1. KRuO3 (space group No. 148): HSE06 largest atomic moment 1.54 μB, magnetisation 0.00 T, lead of parallel spins over the best other order -204 meV per magnetic atom
2. AgInO(AsO4) (space group No. 15): r2SCAN+rVV10 largest atomic moment 0.41 μB, magnetisation 0.00 T, lead of parallel spins over the best other order -29 meV per magnetic atom
3. LiV4TlC42S8 (space group No. 143): r2SCAN largest atomic moment 0.98 μB, magnetisation 0.00 T, size of the spin polarisation at Fermi level 0.00 %, lead of parallel spins over the best other order -39 meV per magnetic atom
4. YC (space group C2/m): r2SCAN+rVV10 (remark: the magnetic order is undecided) largest atomic moment 0.03 μB, magnetisation 0.02 T, size of the spin polarisation at Fermi level 25 %
5. NiIr2O5 (space group Cmc21): r2SCAN+U largest atomic moment 1.64 μB, magnetisation 0.00 T, size of the spin polarisation at Fermi level 0.00 %, lead of parallel spins over the best other order -59 meV per magnetic atom
6. SrCa2In2N4 (space group No. 11): r2SCAN largest atomic moment 0.25 μB, magnetisation 0.00 T, size of the spin polarisation at Fermi level 0.00 %, lead of parallel spins over the best other order -41 meV per magnetic atom
7. Fe2AlSb (space group No. 123): r2SCAN+rVV10 largest atomic moment 1.88 μB, magnetisation 0.00 T, size of the spin polarisation at Fermi level 0.00 %, lead of parallel spins over the best other order -48 meV per magnetic atom
8. FeNiGe (space group Cmcm): r2SCAN largest atomic moment 2.79 μB, magnetisation 0.00 T, size of the spin polarisation at Fermi level 0.00 %, lead of parallel spins over the best other order -50 meV per magnetic atom